First-principles data

We ran PBE0-D3(BJ)/SMD//B3LYP-D4 with no outer waters on the aqueous conversion of [Zn(C8H4O4)(H2O)5] (octahedral, singlet, ligand bound by 1 carboxyl O) to [Zn(C8H4O4)(H2O)3] (trigonal bipyramidal, singlet, ligand bound by 2 carboxyl O) (balanced by liquid water; ligand, in any protonation state: phthalate) (remark: not checked against measurements) and found that its ΔG°(25 °C) is 1.1 kJ/mol.

When ZrO₂:Ba (Pca2₁, 9.38% cation-site substitution, 4.69% of O sites vacant for charge balance) (stress-free, Zr₂₉Ba₃O₆₁ SQS supercell, one configuration) is calculated with r2SCAN+rVV10 (remark: not checked against measurements; the polar phase is strongly distorted), the lattice constant a is 5.293 Å, the unit-cell parameter b is 5.123 Å and the lattice constant c is 5.183 Å.

When AlH₂(CH₃)* on Al-terminated RuAl(100) is calculated with rev-vdW-DF2, the change in zero-point energy upon adsorption is 0.1 eV, the Bader charge on the adsorbate (net) is -0.40 e, the ΔΦ (after minus before adsorption) at one adsorbate per 1.07 nm² is 0.29 eV and the highest harmonic vibrational frequency of the adsorbate is 3004 1/cm.

When AbA BcB CaC AbA BcB CaC AbA BcB-stacked 8-layer MoS₂ (sites labeled bottom to top, uppercase for anions and lowercase for cations) is calculated with rev-vdW-DF2 (remark: not checked against measurements), the avg. ESP at layer 8 atoms minus avg. ESP at layer 7 atoms (bottom-up numbering) is -71.7 mV.

We ran r2SCAN molecular dynamics on the recoil ejection of As from the surface of bare GaAs(110) (kick along the outward normal to the As atom, which has 3 As-Ga bonds to the surface and is outermost, 1.35 nm² cell at 0 K, one trajectory after a recoil of 7.916 eV) and found that its m(As) within the atomic spheres at t = 152.2 fs is 1.18 Bohr magnetons and its m(As) within the atomic spheres at t = 206.05 fs is 1.25 Bohr magnetons.

We ran optB88-vdW//rev-vdW-DF2 on scission of surface-bound CCCC into surface-bound CCC and a carbon adatom on Ir(111) (remark: the same calculation in rev-vdW-DF2 missed its lab check) and found that its ETS − EIS, with the adsorbed reactant as initial state is 1.16 eV.

We ran a collision-limit estimate on CCSD(T)//PBE0-D3(BJ) on the gas-phase reaction TiCl3(NHiPr) → TiCl3 + NHiPr (remark: not checked against measurements) and found that its log10 of the upper-bound first-order rate constant (s⁻¹) in the high-pressure limit at 200 °C is -17.8, its log10 of the upper-bound first-order rate constant (s⁻¹) in the high-pressure limit at 300 °C is -11.2 and its log10 of the upper-bound first-order rate constant (s⁻¹) in the high-pressure limit at 400 °C is -6.6.

We ran ωB97M-V//ωB97X-D3(BJ) on the loss of F⁻ from TiH₂F₂ on gas-phase electron attachment to leave neutral TiH₂F (remark: not checked against measurements; an electronic state is unsure) and found that its thermochemical reaction threshold ΔE(0 K) is 2.64 eV.

When the gas-phase reaction BHBr2 → BBr + HBr is calculated with r2SCAN+rVV10//ωB97M-V (remark: the same calculation in ωB97M-V missed its lab check on main-group barriers; the saddle lies below the separated products), the activation enthalpy ΔH‡ at 298 K, one step is 314.8 kJ/mol.

We ran DFT (r2SCAN) on B on C's site next to interstitial H in 4H-SiC (space group P63mc) (4H polytype, charge 0, on the C site with 4 Si at 1.89 Å) and found that its 2-atom average of the Si net atomic charge (Bader) at 1.8 Å from the defect center is 2.64 e, its 2-atom average of the Si net atomic charge (Bader) at 2.3 Å from the defect center is 2.59 e, its 4-atom average of the C net atomic charge (Bader) at 2.7 Å from the defect center is -2.72 e, its 2-atom average of the Si net atomic charge (Bader) at 3.1 Å from the defect center is 2.73 e, its 2-atom average of the C net atomic charge (Bader) at 3.2 Å from the defect center is -2.74 e and its 3-atom average of the C net atomic charge (Bader) at 3.5 Å from the defect center is -2.73 e.

We ran DFT (r2SCAN) on Mg-doped InGaZnO₄ (R3m, 11.1% of Zn sites substituted, 1.4×10²¹ cm⁻³) (crystal with separate Ga and Zn layers, periodically repeated neutral dopants, lattice parameters fixed at the undoped r2SCAN values) (remark: not checked against measurements) and found that its average linear lattice strain if the cell were allowed to relax is -0.019 %, its relative c-axis expansion expected on cell optimization is -0.212 %, its lattice strain perpendicular to the c axis upon cell relaxation is 0.078 %, its relative change in lattice parameter per unit dopant concentration is -0.14 Å³ and its calculated lattice-strain component of ΔEg upon doping is 0.007 eV.

We ran ωB97M-V/SMD//B3LYP-D4 with no outer waters on [ZnF₂(H₂O)₄]⁰(aq) (octahedral, S = 0) and found that its HOMO eigenvalue is -10.837 eV, its ε_LUMO (orbital may be diffuse) is 0.611 eV, its ΔE_solv (continuum model) is -162.0 kJ/mol and its total dipole μ_tot is 5.42 D.

When a B dopant on a Ga site in indium gallium zinc oxide (space group R3m, No. 160) (direction-averaged, ordered cell, neutral charge state) is calculated with r2SCAN + T-matrix and Boltzmann transport (remark: this method missed its lab check; the real, disordered material conducts heat much less well), the lattice thermal conductivity at 300 K for a defect concentration of 1 × 10¹⁷ cm⁻³ is 24.8 W/m·K, the lattice thermal conductivity at 300 K for a defect concentration of 1 × 10¹⁸ cm⁻³ is 24.7 W/m·K, the κL at 300 K with 1 × 10¹⁹ defects/cm³ is 24.2 W/m·K, the phononic thermal conductivity at 300 K with 1 × 10²⁰ defects per cubic centimeter is 20.6 W/m·K and the lattice part of the thermal conductivity at 300 K with 1 × 10²¹ defects per cm³ is 12.2 W/m·K.

When single Li atom on a pristine 2D InSe sheet, one monolayer thick and freestanding is calculated with rev-vdW-DF2 on r2SCAN+rVV10 geometries (remark: the same calculation in r2SCAN+rVV10 missed its lab check; may not be converged), the Eb at the lowest-energy site, relative to the free atom (positive = bound) is 1.79 eV and the energy of the transition state for crossing the sheet, with the free atom as zero is -0.68 eV.

We ran scalar-relativistic r2SCAN on an isolated neutral Cr–Rh atom pair (lowest of the calculated electronic states) and found that its energy of the HOMO with the atoms 1.2 Å apart is -3.58 eV, its energy of the HOMO with the atoms 1.3 Å apart is -3.65 eV, its energy of the HOMO with the atoms 1.4 Å apart is -3.71 eV, its energy of the HOMO with the atoms 1.5 Å apart is -3.74 eV, its energy of the HOMO with the atoms 1.6 Å apart is -3.16 eV and its energy of the HOMO with the atoms 1.8 Å apart is -3.79 eV.

We ran HSE06 ΔSCF on r2SCAN+rVV10 geometries on a Cl atom (bonded to Mo, and to Ge of the surface) of intact adsorbed MoO2Cl2 on bare Ge(100) slab with p(2×2) dimer buckling (0.78 nm⁻² coverage) (remark: its lab check passed, but had no case like this) and found that its Cl 2p3/2 XPS binding energy referred to the vacuum level of the surface before adsorption and calibrated to a single measured peak is 203.83 eV.

When dissociative electron capture by gaseous Si(NH₂)₂ to form the Si(NH₂)⁻ anion and neutral NH₂ is calculated with CCSD(T)//ωB97X-D3(BJ) (remark: not checked against measurements; a ground state's spin is unsure), the thermochemical reaction threshold ΔE(0 K) is 4.22 eV.

We ran r2SCAN+rVV10 on a 6-atom Co cluster on bare TaC(100) (unreacted with the surface) (remark: this method missed its lab check; a larger cell may hold a lower, longer shape) and found that its energy of the heaped or upright form less the flat-lying form is -0.03 eV.

When the B interstitial in monoclinic hafnium oxide (space group P2₁/c, No. 14) (spin state with total moment 0 μB for defect charge +3 and 1 μB for defect charge +2, metastable form of the defect at charge +3) is calculated with hybrid DFT (HSE06) (remark: one charge is never the lowest (negative U); the host also self-traps holes; such barriers missed their lab check, and real ones can be far lower), the classical activation energy for hole capture at charge +2, from the CC diagram is 0.75 eV.

When an oxygen–silicon divacancy in alpha-quartz silica (charge -2, atom: O with 1 Si at 1.54 Å, 1.8 Å from the defect) is calculated with HSE06 ΔSCF on r2SCAN geometries (remark: such values missed their lab check), the O 1s binding energy shift with respect to the pristine bulk is -5.53 eV.

We ran hybrid DFT (HSE06) on a hafnium–oxygen divacancy in zircon-type hafnium silicate (most stable geometry for each charge state) (remark: not checked against measurements) and found that its formation energy relative to the unstrained crystal at -1.5% hydrostatic volume strain, charge -2, Fermi energy at the valence band edge is 189 meV, its formation energy relative to the unstrained crystal at +1.5% hydrostatic volume strain, charge -2, Fermi energy at the valence band edge is -239 meV, its strain-induced shift in formation energy under -2% in-plane biaxial strain on (001), q = -2, EF = E_VBM is 59 meV, its strain-induced shift in formation energy under +2% in-plane biaxial strain on (001), q = -2, EF = E_VBM is -349 meV, its formation enthalpy change of the defect in charge state -2 with uniaxial loading along [100] to -1% strain, preferred orientation, Fermi energy at the valence-band edge is -6 meV and its formation enthalpy change of the defect in charge state -2 with uniaxial loading along [100] to +1% strain, preferred orientation, Fermi energy at the valence-band edge is -108 meV.

We ran HISS on a C dangling bond with three Si neighbors and an added H atom near the polar 4H-SiC/SiO₂ interface in model 3 (4H-SiC(0001̄) C-face/SiO₂, interface no. 2, 0.9 Å on the semiconductor side) (remark: one site in one model; a lower structure may be missing; the same calculation in HSE06 missed its lab check) and found that its binding energy of H relative to a free H atom (positive if bound), charge state 0 before and after binding is 4.50 eV, its binding energy with respect to free atomic hydrogen (positive when bound) for EF at the valence band edge of 4H-SiC is 4.50 eV, its BE w.r.t. free H atom (positive = bound, midgap EF in 4H-SiC) is 4.50 eV and its H binding energy relative to the gas-phase atom (positive when bound, electron chemical potential at the 4H-SiC CBM) is 3.07 eV.

We ran DFT (r2SCAN) on the 10 O atoms (those within 4 Å of the defect) at an O vacancy holding one H (charge +1; as H on metal; the missing O was bonded to 1 In and 2 Ga; nearest metals Ga at 1.7 Å, In at 2.2 Å, Ga at 2.8 Å, In at 3.4 Å and Ga at 3.6 Å) in amorphous oxide of In and Ga in the atomic ratio 1:1 (remark: not checked against measurements; a learned potential made the glass; includes a lasting rearrangement of the glass; without the cell's charged background, about 0.2 eV higher per unit of positive charge) and found that its average initial-state O 1s BE shift vs. the same atoms in the defect-free cell is 0.03 eV.

When an isolated neutral Kr–Ba atom pair (lowest potential curve found, separated-atom asymptote set to zero) is calculated with scalar-relativistic ωB97M-V (remark: not checked against measurements), the energy relative to the separated atoms at R = 2.4 Å is 2.736 eV, the energy relative to the separated atoms at R = 2.6 Å is 1.433 eV, the energy relative to the separated atoms at R = 2.8 Å is 0.770 eV, the energy relative to the separated atoms at R = 3 Å is 0.437 eV, the energy relative to the separated atoms at R = 3.25 Å is 0.238 eV and the energy relative to the separated atoms at R = 3.5 Å is 0.139 eV.

When the reaction of F⁻(aq) with the low-k SiOCH model cluster Si(CH₃)₃-OSiH₃ that breaks the Si–O bond (3 extra explicit H2O, [etchant] = 1 M, associative pathway) is calculated with LC-ωPBE-D3(BJ)/SMD//B3LYP-D4 (remark: this method missed its lab check), the overall free-energy barrier ΔG‡ (25 °C, largest climb from the reactants or any earlier minimum) is 97.0 kJ/mol and the log10 of the pseudo-first-order Eyring rate constant per bond in s⁻¹ at 25 °C and 1 mol/L etchant is -4.2.

We ran LDA on r2SCAN geometries on the γ-line for a rigid shift of 1/2[11̄0] on the (110) plane of zinc selenide (space group F4̄3m, No. 216) (remark: not checked against measurements; the true top may lie between two points) and found that its unstable stacking fault energy γ_usf with in-plane relaxation also allowed is 910 mJ/m².

When a Ga atom (bonded to 4 O at 1.83 to 1.96 Å) (the lower in coupling of 2 such) in amorphous oxide of In and Ga in the atomic ratio 1:2 (quenched sample no. 2, free of defects) is calculated with r2SCAN with semicore states (remark: such values missed their lab check; a learned potential made the glass), the C_Q(⁷¹Ga) is 22.1 MHz.

When an O atom (bonded to 3 In and 1 Zn; 2.99 Å from the defect) at an O vacancy holding two H (charge 0; as two H on metals; the missing O was bonded to 2 In, 1 Ga and 1 Zn; nearest metals Ga at 2.0 Å, In at 2.4 Å, Zn at 2.4 Å, In at 2.5 Å and In at 3.2 Å) in amorphous InGaZnO_x (In/Ga/Zn molar ratio 4/1/1) is calculated with DFT (r2SCAN) (remark: such values missed their lab check; a learned potential made the glass), the C_Q (e²qQ/h) of ¹⁷O is -2.05 MHz and the quadrupole asymmetry parameter η is 0.49.

When the gas-phase silylation NbI5 + SiH4 → Nb(SiH3)I4 + HI is calculated with CCSD(T)//ωB97X-D3(BJ) (remark: not checked against measurements), the enthalpy change from reactants to products at 298 K is 82.2 kJ/mol.

When the reaction Ti(NH3)Br3* → TiBr3* + NH3* on N/Ti-terminated TiN(100) is calculated with RPBE//rev-vdW-DF2 (remark: this method puts whole depositions too far uphill), the ΔrE for separately adsorbed species is 0.14 eV.

We ran r2SCAN-D4/SMD//B3LYP-D4 on the aqueous cleavage of the Nb-O bond of NbO(OH)2-ONbO(OH)2 (a cluster model of Nb2O5) by water (3 further explicit waters, in pure water, hydrolysis) (remark: this method missed its lab check; the metal has fewer neighbors than in many solids, so may react far more easily than its film; the metal may hold too few waters; ωB97M-V's barriers on metals are below measured ones; forms with a further bridge, which can be much lower, were left out) and found that its overall free-energy barrier ΔG‡ (25 °C, largest climb from the reactants or any earlier minimum) is 46.5 kJ/mol and its log10 k (Eyring, per bond, k in s⁻¹, 25 °C, pure water) is 4.7.

We ran r2SCAN+rVV10 on polar o-ZrO₂ co-doped on the cation sublattice with Lu (12.5%) and Nb (12.5%) (zero stress, single Zr₂₄Lu₄Nb₄O₆₄ SQS, homogeneous polarization switching via the tetragonal phase) and found that its cell volume per cation at the saddle point is 34.07 Å³ and its calculated E_gap (at the transition state) is 3.55 eV.